Within DFT-r2SCAN, the (10-12) surface of Na3BSe3 (P63/m) is found to have a surface energy of 0.25 J/m².
Within r2SCAN+rVV10, the (10-10) surface of CsBiO3 (P63/mmc) is found to have an ionization energy of 5.71 eV.
Within r2SCAN+U, the MgNiMnF₆(011) surface (#33) is found to have a surface energy of 0.78 J/m².
Within DFT-r2SCAN, PON (#155) is found to have a shear modulus of 49 GPa and a Young's modulus of 127 GPa.